{"compound": "Pca2_1 HfO2:Ta with 12.5% Ta and 3.12% charge-compensating vacancies, both on the cation sublattice", "system": "0 GPa, Hf27Ta4O64 quasirandom supercell, single configuration, single domain, 1-axis on the long axis, 3-axis on the polarization vector as defined from cubic fluorite", "method": "HSE06", "remark": "not checked against measurements", "e33 piezoelectric coefficient [C/m2]": -1.41, "e31 piezoelectric coefficient [C/m2]": -2.47, "e32 piezoelectric coefficient [C/m2]": -1.82, "e15 piezoelectric coefficient [C/m2]": -0.33, "e24 piezoelectric coefficient [C/m2]": 0.35}
{"compound": "zinc- and tin-codoped wurtzite AlN, with 12.5% and 12.5% of cation sites occupied, respectively", "system": "cell and ions relaxed to zero stress, one Al36Zn6Sn6N48 SQS cell, single ferroelectric domain", "method": "GGA-PBEsol", "remark": "not checked against measurements", "e33 piezoelectric coefficient [C/m2]": 1.49, "e31 piezoelectric coefficient [C/m2]": -0.65, "e15 piezoelectric coefficient [C/m2]": -0.39, "piezoelectric modulus e31,f of a laterally clamped film [C/m2]": -1.12}
{"compound": "polar orthorhombic Hf0.5Zr0.5O2 (space group Pca2_1) with 6.25% of the cations replaced by La and 3.12% of the anions replaced by F", "system": "0 GPa, Hf15Zr15La2O62F2 quasirandom supercell, single configuration, single domain, 1-axis on the long axis, 3-axis on the polarization vector as defined from cubic fluorite", "method": "HSE06", "remark": "not checked against measurements", "e33 piezoelectric coefficient [C/m2]": -1.37, "e31 piezoelectric coefficient [C/m2]": -2.08, "e32 piezoelectric coefficient [C/m2]": -1.46, "e15 piezoelectric coefficient [C/m2]": -0.36, "e24 piezoelectric coefficient [C/m2]": 0.61}
{"compound": "magnesium- and zirconium-codoped wurtzite AlN, with 12.5% and 12.5% of cation sites occupied, respectively", "system": "cell and ions relaxed to zero stress, one Al36Mg6Zr6N48 SQS cell, single ferroelectric domain", "method": "r²SCAN", "remark": "not checked against measurements", "e33 piezoelectric coefficient [C/m2]": 2.37, "e31 piezoelectric coefficient [C/m2]": -0.73, "e15 piezoelectric coefficient [C/m2]": -0.27, "piezoelectric modulus e31,f of a laterally clamped film [C/m2]": -1.85}
{"compound": "Pca2₁ HfO2 with Ce on 12.5% of cation sites, the dopants filling neighbouring cation planes one after another along a", "system": "zero external stress, Hf28Ce4O64 periodic cell, one domain, index 1 for the long axis and 3 for the polar axis, pointing along P relative to fluorite", "method": "r²SCAN", "remark": "not checked against measurements", "e33 piezoelectric coefficient [C/m2]": -1.62, "e31 piezoelectric coefficient [C/m2]": -1.82, "e32 piezoelectric coefficient [C/m2]": -1.64, "e15 piezoelectric coefficient [C/m2]": -0.26, "e24 piezoelectric coefficient [C/m2]": 0.62}
{"compound": "zinc- and molybdenum-codoped wurtzite GaN, with 12.5% and 4.17% of cation sites occupied, respectively", "system": "cell and ions relaxed to zero stress, one Ga40Zn6Mo2N48 SQS cell, single ferroelectric domain", "method": "HSE06", "remark": "not checked against measurements", "e33 piezoelectric coefficient [C/m2]": 0.70, "e31 piezoelectric coefficient [C/m2]": -0.36, "e15 piezoelectric coefficient [C/m2]": -0.22, "piezoelectric modulus e31,f of a laterally clamped film [C/m2]": -0.56}
{"compound": "calcium- and zirconium-codoped wurtzite AlN, with 16.7% and 16.7% of cation sites occupied, respectively", "system": "(0001) monodomain film, in-plane biaxial strain +1%, a single quasi-random Al32Ca8Zr8N48 configuration", "method": "r²SCAN", "remark": "not checked against measurements", "e33 piezoelectric coefficient [C/m2]": 1.88, "e31 piezoelectric coefficient [C/m2]": -0.64, "e15 piezoelectric coefficient [C/m2]": -0.24, "piezoelectric modulus e31,f of a laterally clamped film [C/m2]": -1.65}
{"compound": "indium- and lanthanum-codoped wurtzite AlN, with 4.17% and 4.17% of cation sites occupied, respectively", "system": "cell and ions relaxed to zero stress, one Al44In2La2N48 SQS cell, single ferroelectric domain", "method": "r2SCAN+rVV10", "remark": "not checked against measurements", "e33 piezoelectric coefficient [C/m2]": 1.47, "e31 piezoelectric coefficient [C/m2]": -0.58, "e15 piezoelectric coefficient [C/m2]": -0.41, "piezoelectric modulus e31,f of a laterally clamped film [C/m2]": -1.03}